Simulation summary

r2SCAN+U+rVV10 gives rhombohedral MnSrNa2Cl6 in R3, #146 a volume of 25.3 Å³ per atom.
r2SCAN gives monoclinic Ga3AgHf2 in Cm, #8 a modulus of rigidity (G) of 51.7 GPa, a Young's modulus (Y) of 136 GPa, a ν of 0.32, a calculated density of 10.7 g cm⁻³, a hydrostatic bulk modulus of 124 GPa and a universal anisotropic index of 2.2.
r2SCAN+U predicts that Ni3MoO4(TeO3)2 in P212121 has a Te 5p PDOS per atom integrated over occupied states of 1.9, a DOS-weighted average of E − E_VBM over occupied Te 5p states of -4.13 eV, an O 2p PDOS per atom integrated over occupied states of 5.0 and a DOS-weighted average of E − E_VBM over occupied O 2p states of -2.93 eV.
r2SCAN predicts that hexagonal SnInCu6 in P-6m2, #187 (remark: metallic, and in good metals electrons carry most of the heat) has a Wiedemann–Franz electronic thermal conductivity at 300 K of 100 W/(m·K), a Pugh's ratio B/G of 2.82, a longitudinal acoustic velocity of 4.46 km/s, a transverse acoustic velocity of 2.19 km/s, a vm of 2.46 km/s, a characteristic Debye temperature Θ of 304 K and a minimum lattice thermal conductivity of 0.85 W/(m·K).
r2SCAN gives orthorhombic BaBr2·H2O in Pnma, #62 an enthalpy of formation of -1.82 eV per atom. Measurements on BaBr2·H2O (Pnma) find a formation enthalpy of -255.3 kcal/mol for BaBr2(H2O) (298 K).
r2SCAN+rVV10 gives monoclinic InPoI in P21/c, #14 an avg. Bader charge (In) of 0.77 e, an avg. Bader charge (Po) of -0.26 e and an avg. Bader charge (I) of -0.51 e.
r2SCAN predicts that Ru4RhAl5 in P4/mmm has an elastic tensor component C11 of 355 GPa, an elastic tensor component C12 of 154 GPa, an elastic tensor component C13 of 153 GPa, an elastic tensor component C33 of 356 GPa, an elastic tensor component C44 of 130 GPa and an elastic tensor component C66 of 134 GPa.
r2SCAN gives rhombohedral PtIrCo2 in R-3m, #166 a Co 3d contribution to N(EF) in states per eV per Co atom of 1.32, an Ir 5d contribution to N(EF) in states per eV per Ir atom of 0.63 and a Pt 5d contribution to N(EF) in states per eV per Pt atom of 0.49.
r2SCAN+U predicts that monoclinic AlFeKF6 in C2/c, #15 has a me* (DOS) of 22 m_0, an effective density of states for electrons at T = 300 K of 2.6e+21 cm⁻³, an energy distance to the next-lowest conduction band with the same spin orientation of 0.00 eV, an exchange splitting between the conduction band minima of the two spin channels of 0.26 eV, an effective hole mass for density of states calculations of 30 m_0 and an effective density of states in the valence band at 300 K of 4.1e+21 cm⁻³.
r2SCAN gives orthorhombic Sn3InCa4 in Pmm2, #25 a N(EF) with SOC of 0.23 per eV per atom.
HSE06 predicts that Cs2Pt3US6 in Fmmm has a computed lowest direct bandgap of 2.18 eV.
r2SCAN+rVV10 predicts that monoclinic La5CaSb6 in C2/m, #12 has a ρλ figure of merit along the worst transport axis of 42.7 ×10⁻¹⁶ Ω m².
r2SCAN predicts that hexagonal PdHfP in P-62m, #189 has a volume of 15.7 Å³ per atom.
r2SCAN+rVV10 predicts that BaGaSb3 in Cc has an average Bader volume per Ba atom of 29.9 Å^3, an average Bader volume per Ga atom of 22.4 Å^3 and an average Bader volume per Sb atom of 39.2 Å^3.
r2SCAN gives rhombohedral InNaS2 in R-3m, #166 a pressure derivative of the band gap of 14.9 meV/GPa, a computed band gap volume deformation potential of -0.77 eV, a computed slope of the minimum direct gap vs. ln(V/V0) of -1.24 eV and a hydrostatic bulk modulus of 51.8 GPa.
r2SCAN predicts that hexagonal Al5Ni2 in P63/mmc, #194 has an absorption cross section per particle volume (C_abs/V) for a small sphere immersed in water, 400 to 700 nm of 11 μm²/μm³ and an absorption cross section per particle volume (C_abs/V) for a small sphere immersed in water, 700 to 1350 nm of 4.4 μm²/μm³.
r2SCAN+rVV10 predicts that monoclinic Ta2Se3 in C2/m, #12 has a λ at the reflectance dip of 410 nm and a reflectance at the dip of 29 %.
r2SCAN predicts that tetragonal BeCdSe2 in I-42d, #122 has a modulus of rigidity (G) of 29.8 GPa, a Young's modulus (Y) of 77.3 GPa, a ν of 0.30, a calculated density of 5.23 g cm⁻³, a hydrostatic bulk modulus of 63.5 GPa and a universal anisotropic index of 0.68.
r2SCAN gives BiAmO3 in C2/m an E_hull of 50 meV atom⁻¹, a cohesive energy per atom of 4.86 eV per atom, a calculated density of 9.79 g cm⁻³ and a formation enthalpy with spin-orbit coupling of -2.199 eV per atom.
r2SCAN gives tetragonal Al5GaTi4 in P4/m, #83 an Al 3p PDOS per atom integrated over occupied states of 2.3 and an occupied Al 3p band centre relative to EF of -3.43 eV.
r2SCAN gives tetragonal GaIn5Ca in P4/mmm, #123 an In 5s PDOS per atom integrated over occupied states of 1.3, an occupied In 5s band centre relative to EF of -4.99 eV, an In 5p PDOS per atom integrated over occupied states of 1.9, an occupied In 5p band centre relative to EF of -3.18 eV, a Ga 4s PDOS per atom integrated over occupied states of 1.1 and an occupied Ga 4s band centre relative to EF of -6.47 eV.
r2SCAN predicts that monoclinic NbAmSr2O6 in P21/c, #14 has an Am 6d PDOS per atom integrated over occupied states of 1.3, a DOS-weighted average of E − E_VBM over occupied Am 6d states of -4.66 eV, an Am 5f PDOS per atom integrated over occupied states of 6.2, a DOS-weighted average of E − E_VBM over occupied Am 5f states of -0.86 eV, a Nb 4d PDOS per atom integrated over occupied states of 2.5 and a DOS-weighted average of E − E_VBM over occupied Nb 4d states of -5.58 eV.
r2SCAN predicts that rhombohedral Ga3RhCa2 in R-3m, #166 has an unscreened plasma energy of the conduction electrons of 5.05 eV, an unscreened plasma energy (minimum over polarisation directions) of 4.70 eV, a lowest plasmon frequency of 13.59 eV, a plasmonic figure of merit −ε′/ε″ at 633 nm of 0.56, a solar absorptance of an opaque sample of 35 % and a daylight transmittance of a 10 nm film of 36 %.
r2SCAN+rVV10 predicts that tetragonal AlCuAg2Te4 in I-4, #82 has a Fermi-level density of states of 0.77 per eV per atom.